{"formula": "TiReO4", "sg": "I41md", "xc": "r²SCAN+U", "volume [Å3/atom]": 10.9}
{"formula": "ClCr", "sg": "No. 139", "xc": "r2SCAN meta-GGA", "formation enthalpy [eV atom⁻¹]": -0.51}
{"formula": "CrTh2N3", "sg": "Immm", "xc": "r2SCAN meta-GGA", "net magnetization [Bohr magnetons per atom]": 0.00}
{"formula": "SrMg3In", "sg": "P4/nmm", "xc": "r2SCAN meta-GGA", "net magnetization [Bohr magnetons per atom]": 0.00}
{"formula": "Al₂Ge₂Mn₃Mo", "sg": "No. 115", "xc": "r2SCAN meta-GGA", "energy gain of noncollinear order over the lowest collinear state [meV per magnetic atom]": 44.4, "frozen-geometry noncollinear (NCL) energy gain [meV per magnetic atom]": 44.7, "stabilisation energy of non-coplanar magnetic order with respect to the lowest-energy planar or collinear order [meV per magnetic atom]": 0.0, "stabilisation energy of the lowest-energy order found (collinear or non-collinear) with respect to the candidate's own magnetic order [meV per magnetic atom]": 44.4, "angle between moments on the nearest non-collinearly aligned neighbours [deg]": 81, "resultant moment per magnetic site with spin orientations relaxed [μ_B]": 1.55}
{"formula": "(001) Fe₂NiO₄ surface", "sg": "No. 12", "xc": "r²SCAN+U", "surface energy [J m⁻²]": 1.29}
{"formula": "MgNb₂Si", "sg": "No. 8", "xc": "r2SCAN meta-GGA", "formation enthalpy [eV atom⁻¹]": -0.44}
{"formula": "AlTe", "sg": "No. 160", "xc": "r2SCAN meta-GGA", "volume [Å3/atom]": 32.7}
{"formula": "Mg₂O", "sg": "No. 187", "xc": "r2SCAN meta-GGA", "net magnetization [Bohr magnetons per atom]": 0.00}
{"formula": "LiV2Co2Pd7", "sg": "P4/mmm", "case": "double counting: fixed, bands: r2scan, kelvin: 600", "xc": "r²SCAN+DMFT at 600 K with a fixed double counting", "spectral weight on magnetic ions normalised to the total at the poorer edge of the DMFT energy gap, assigned 0 if there is no gap or a broad band sets it [%]": 0.00}
{"formula": "AsO₄Sc", "sg": "No. 13", "xc": "r2SCAN meta-GGA", "volume [Å3/atom]": 10.3}
{"formula": "Mg₃N₁₂W₇", "sg": "No. 162", "xc": "r2SCAN meta-GGA", "net magnetization [Bohr magnetons per atom]": 0.00}